Calculated properties

We ran r2SCAN+rVV10 on Ba2AgGaSe5 (Cmc21) and found that its ΔEf is -1.26 eV/atom.
When Mg5NiPd6 (Immm, No. 71) is calculated with DFT-r2SCAN, the ΔEf is -0.59 eV/atom.
When Y6SnGe2Se3 (C2/m, No. 12) is calculated with r2SCAN+rVV10, the ΔEf is -1.58 eV/atom.
We ran DFT-r2SCAN on Ba6Gd2W3O18 (R-3m, No. 166) and found that its ΔEf is -3.10 eV/atom.
We ran DFT-r2SCAN on ordered Hf0.5Ti0.5Cr2 (F-43m, No. 216) and found that its ΔEf is 0.10 eV/atom.
We ran r2SCAN+rVV10 on MgPuBr4 (P2/m) and found that its ΔEf is -1.72 eV/atom.
When CsMgNpF6 (Imma, No. 74) is calculated with DFT-r2SCAN, the ΔEf is -3.75 eV/atom.
We ran r2SCAN+rVV10 on RhTeI (P21/m) and found that its ΔEf is -0.42 eV/atom.
When C6H5IO (P21/c) is calculated with r2SCAN+rVV10, the ΔEf is 0.06 eV/atom.
When ordered Mg0.5Zn0.5V2O5 (Amm2, No. 38) is calculated with r2SCAN+U, the ΔEf is -2.45 eV/atom.
When SrPdSnGe2 (I4mm) is calculated with DFT-r2SCAN, the ΔEf is -0.54 eV/atom.
We ran DFT-r2SCAN on Sr3Cu4 (Cmcm) and found that its ΔEf is 0.00 eV/atom.